| crystal | system | theory | remark | result |
|---|---|---|---|---|
| amorphous InGaZnO4 quenched at 3 K/ps | In atom (neighbours O at 2.16, 2.23, 2.26, 2.27 and 2.29 Å; H at 1.80 Å; nearest metal Ga at 3.17 Å; 1.8 Å from the defect) at an O vacancy holding one H (charge -1; as H on metal; the missing O was bonded to 3 In; nearest metals In at 1.6 Å, In at 2.1 Å, In at 2.2 Å, Ga at 2.9 Å and Ga at 3.5 Å) | HSE06 on r2SCAN geometries | such values missed their lab check, which had only other elements; a learned potential made the glass; metals trap two of the electrons, and in HSE06 such forms are almost never as stable as charge +1; the sign means little, as η is near 1 | ¹¹⁵In quadrupole coupling C_Q (eQV_zz/h) -174 MHz; asymmetry parameter η of the electric field gradient tensor 0.98 |
| gas-phase reaction TaCl4(NHMe) → TaCl4 + NHMe | - | CCSD(T)//PBE0-D3(BJ) | not checked against measurements | ΔH_diss(298 K) of the bond 336.1 kJ/mol |